Computed values

MnPd2Pt9 (P4/mmm, tetragonal) / r2SCAN + SOC / magnetocrystalline anisotropy constant: 0.89 MJ/m³ / MCA energy: 1.0 meV per magnetic atom / μ₀H_a: 6.3 T / magnetic hardness parameter: 2.96 / theoretical maximum energy product: 25 kJ/m³
HfPd4Pt3 (Immm, orthorhombic) / r²SCAN / V_zz(Hf): 5.83 ×10²¹ V/m² / η_Q(Hf): 0.47 / magnitude of the Hf quadrupole coupling constant: 475 MHz / highest ν_NQR(Hf): 99.6 MHz
Mn3In2O8 (P-1, triclinic) / r2SCAN+U / enthalpy of formation: -1.9 eV atom⁻¹
Tl2HfSe3 (P21/m), Nb on Hf's site / DD-RSH-CAM / donor level (+1/0) above E_v: 0.10 eV / donor ionization energy (+1/0): 0.99 eV / acceptor ionization energy (0/-1): 0.61 eV / acceptor level (0/-1) below E_c: 0.47 eV / double acceptor level (-1/-2) above E_v: 1.06 eV / double acceptor level (-1/-2) below E_c: 0.03 eV
rhombohedral LaAlO3 (R-3c, rhombohedral), substitutional Mg impurity at the Al site complexed with a substitutional N impurity at the O site (Mg_{Al}–N_{O}) / HSE (remark: shallow levels aren't counted) / highest stable charge state q_max: 4 e / lowest stable charge state: -2 e
TiCoCu (Cmcm, orthorhombic) / r2SCAN + SOC / orbital contribution to the Co magnetic moment with spins oriented along the a axis: 0.034 Bohr magnetons / m_L(Co) with spins along the c direction: 0.035 Bohr magnetons
Sc2HfN2 (R-3m, rhombohedral) / r²SCAN / width of the energy range where the principal components of Re ε differ in sign: 0.00 eV / average interband ε₂ between 800 and 2500 nm: 43
CuAu2F12 (C2/c, monoclinic), Mössbauer hyperfine parameters of 197Au / r²SCAN / Au quadrupole splitting: -1.18 mm/s / V_zz(Au): -10.9 ×10²¹ V/m² / η_Q(Au): 0.39
Ba2AuZn7 (P-4m2, tetragonal), Mössbauer hyperfine parameters of 197Au / r²SCAN / Au quadrupole splitting: 1.84 mm/s / V_zz(Au): 17.4 ×10²¹ V/m² / η_Q(Au): 0.00
KMgAuTe2 (Cmme, orthorhombic) / r2SCAN+rVV10 / V_zz(Au): -44.6 ×10²¹ V/m² / η_Q(Au): 0.43 / magnitude of the Au quadrupole coupling constant: 590 MHz / highest ν_NQR(Au): 304 MHz
AgI2Cl4 (Imm2) / r²SCAN / mean Ag spin magnetic moment including the spin polarization it induces: 0.12 Bohr magnetons
TiSn2O4 (P42/mbc, tetragonal), substitutional Cl impurity at the O site (Cl_{O}), site 8h at 0.1 0.62 0, in the growth that favours it most / r2SCAN with HSE06 band edges (remark: further charges may be stable) / E_form (E_F at midgap): 1.10 eV